First-principles data

Formula & Space group & Case & experimental value & Theory & Remark & Result \\
\hline
Cd$_{2}$ZnS$_{2}$Te & P3m1 & - & - & PET-OMat-S (machine-learned potential) & - & volume 27.3 Å³/atom \\
In$_{6}$N$_{2}$P$_{3}$As & P3m1 & - & - & DFT (r2SCAN) & without LO-TO splitting & top optical phonon 528 cm-1 \\
Mg$_{4}$S$_{2}$SeTe & Amm2 & - & - & DFT (PBEsol) & - & static permittivity 7.4 \\
Sr2IrPtIn4 & Amm2 & on the lattice of Sr2CoIrIn4 & - & DFT (PBEsol) & - & calculated band gap 0.00 eV \\
HfAgZn$_{2}$ & F-43m & - & - & TM & - & density of states within about 0.2 eV of the Fermi level 0.342 states/eV per atom; mean Fermi velocity 6.987 10⁵ m/s \\
TaNbV$_{3}$ & Cm & at 9 GPa & - & hybrid DFT (HSE06) & - & volume 14.5 Å³/atom \\
Hf$_{2}$TeSe & Pc & - & - & PET-OMat-S (machine-learned potential) & - & energy of formation -0.82 eV/atom \\
ZnInGaTe$_{2}$S$_{2}$ & P1 & - & - & GW (G0W0 from r2SCAN) & - & calculated band gap 2.21 eV \\
Ni5Al2 & R-3m & - & - & SevenNet-0 (machine-learned potential) & - & lowest optical phonon at the zone centre (negative if imaginary) 114.6 cm⁻¹ \\
GeO2 & I4/m & - & GeO2 (phase not stated): formation enthalpy = -551 kJ/mol (298 K) & DFT (PBEsol) & - & energy of formation -1.70 eV/atom \\
InGaZnO$_{4}$ & R3m & +1% biaxial strain in the (0001) plane & - & DFT (r2SCAN) & - & energy relative to the unstrained cell 1.902 meV/atom; mean in-plane stress, positive in tension 2.721 GPa \\
CdPbF6 & R-3 & +3% biaxial strain in the (0001) plane & - & DFT (r2SCAN) & without LO-TO splitting & top optical phonon 543 cm-1 \\